Simulation summary

We ran r2SCAN on CaAuP (#194) and found that its net magnetization is 0.00 Bohr magnetons per atom. We ran r2SCAN+rVV10 on Ba3Sb2B4Se10 (#5) and found that its ΔE_f is -0.85 eV/atom. When Sr2NiTeO6 (#2) is calculated with r2SCAN, the net magnetization is 0.00 Bohr magnetons per atom. When HgCdAsI (Pmma) is calculated with HSE06, the calculated energy gap is 1.93 eV.